Computed values

- In4Ga4SSe7 in P1, neutral missing Ga atom (site 4 of 4), 32-atom supercell, referenced to the pure elements: r²SCAN+D3(BJ) E_f 2.60 eV